Calculated properties

Compound, System, Functional, Remark, ΔE of dissociation at 0 K [eV]
dissociation of gaseous SiCl2(SH)⁻ into SiCl2⁻ and SH, -, ωB97M-V//ωB97X-D3(BJ), not checked against measurements, 3.57
the gas-phase dissociation CH2=CF⁻ → C2HF + H⁻, parent molecule: 1-fluorovinyl radical, ωB97M-V//ωB97X-D3(BJ), not checked against measurements, 2.97
gas-phase dissociation B2Cl4⁺ → BCl2⁺ + BCl2, parent molecule: diboron tetrachloride, ωB97M-V//ωB97X-D3(BJ), not checked against measurements, 1.69
CoF(CO)2⁺ → CoF(CO)⁺ + CO (gas phase), -, ωB97M-V//ωB97X-D3(BJ), not checked against measurements, 1.16
gas-phase dissociation Mo(SiMe3)F5⁻ (in loosely held pieces) → MoF5⁻ + SiMe3, -, ωB97M-V//ωB97X-D3(BJ), not checked against measurements; spin-contaminated; lacks the spin-orbit correction, 2.10
bond cleavage in gaseous ZnFCl⁻ yielding ZnCl⁻ and a neutral F atom, -, ωB97M-V//ωB97X-D3(BJ), not checked against measurements, 4.01
gas-phase dissociation AlMe2(PH3)⁺ → AlMe(PH3)⁺ + CH3, -, ωB97M-V//ωB97X-D3(BJ), not checked against measurements, 3.65
loss of Cl⁻ from gaseous MnCl(CO)5⁻ to give Mn(CO)5, -, ωB97M-V//ωB97X-D3(BJ), not checked against measurements, 1.00
AlH2Cl⁺ → Cl⁺ + AlH2 in the gas phase, -, ωB97M-V//ωB97X-D3(BJ), not checked against measurements, 7.47
gas-phase dissociation Al(iBu)2⁺ → Al(iBu)⁺ + iBu, -, ωB97M-V//ωB97X-D3(BJ), not checked against measurements, 3.43
gas-phase dissociation VCl3(OEt)⁺ → VCl2(OEt)⁺ + Cl, -, ωB97M-V//ωB97X-D3(BJ), not checked against measurements, 2.82
gas-phase elimination of atomic chlorine from InCl(AsH3)⁺ yielding In(AsH3)⁺, -, ωB97M-V//ωB97X-D3(BJ), not checked against measurements, 1.40
dissociation of Ru(CO)4(NH3)⁺ into Ru(CO)3(NH3) and CO⁺ in the gas phase, -, ωB97M-V//ωB97X-D3(BJ), not checked against measurements, 8.68
NH2⁻ loss from MoF(NH2)⁻ to form MoF in the gas phase, -, ωB97M-V//ωB97X-D3(BJ), not checked against measurements; a ground state's spin is unsure, 3.63
gas-phase dissociation SiH2(NHtBu)2⁺ → SiH(NHtBu)2⁺ + H, -, ωB97M-V//ωB97X-D3(BJ), not checked against measurements, 1.15
gas-phase dissociation AlCl3(SMe2)⁺ (in loosely held pieces) → AlCl2(SMe2) + Cl⁺, -, ωB97M-V//ωB97X-D3(BJ), not checked against measurements, 8.89
reaction LuF⁺(g) → Lu⁺(g) + F(g), -, ωB97M-V//ωB97X-D3(BJ), not checked against measurements, 5.33
SiF3(NCO)⁺ → F⁺ + SiF2(NCO) in the gas phase, -, ωB97M-V//ωB97X-D3(BJ), not checked against measurements, 12.60
Rh(CO)2(NO)⁺ → Rh(CO)(NO)⁺ + CO (gas phase), -, ωB97M-V//ωB97X-D3(BJ), "not checked against measurements; unsure, as CCSD(T) disagrees; the double hybrid and the other functionals disagree", 1.25
gas-phase dissociation AlMe2(SH)⁺ → AlMe2⁺ + SH, -, ωB97M-V//ωB97X-D3(BJ), not checked against measurements, 1.06
reaction CrO⁺(g) → Cr(g) + O⁺(g), -, ωB97M-V//ωB97X-D3(BJ), not checked against measurements, 9.98
RuFCl3⁺ → Cl⁺ + RuFCl2 in the gas phase, -, ωB97M-V//ωB97X-D3(BJ), not checked against measurements, 5.17
loss of I⁻ from gaseous InHI2⁻ to give InHI, -, ωB97M-V//ωB97X-D3(BJ), not checked against measurements, 1.68
the gas-phase dissociation TaO(NH2)2⁻ → TaO(NH2)⁻ + NH2, -, ωB97M-V//ωB97X-D3(BJ), not checked against measurements, 4.38
the gas-phase dissociation TiCl3(O2CH)⁺ (rearranged) → TiCl2(O2CH)⁺ + Cl, -, ωB97M-V//ωB97X-D3(BJ), not checked against measurements, 0.88
the gas-phase dissociation IrO2F2⁺ → IrO2F⁺ + F, -, ωB97M-V//ωB97X-D3(BJ), not checked against measurements, 2.13
gas-phase dissociation AlH2(tBu)⁻ → AlH2⁻ + tBu, -, ωB97M-V//ωB97X-D3(BJ), not checked against measurements, 2.12
gas-phase dissociation In(CH2tBu)Cl2⁻ → InCl2 + CH2tBu⁻, -, ωB97M-V//ωB97X-D3(BJ), not checked against measurements, 4.16
gas-phase dissociation MoCpCl(CO)2⁺ → MoCp(CO)2 + Cl⁺, -, ωB97M-V//ωB97X-D3(BJ), not checked against measurements, 9.93
bond cleavage in gaseous TiOF⁻ yielding TiF⁻ and a neutral O atom, -, ωB97M-V//ωB97X-D3(BJ), not checked against measurements; a ground state's spin is unsure, 7.04
the gas-phase dissociation MoCp2(NH2)⁻ → MoCp2 + NH2⁻, -, ωB97M-V//ωB97X-D3(BJ), not checked against measurements, 2.20
gas-phase dissociation SiCl3(Me-amd)⁻ → SiCl2(Me-amd)⁻ (rearranged) + Cl, "Me-amd: N,N'-dimethylacetamidinato", ωB97M-V//ωB97X-D3(BJ), not checked against measurements, 2.74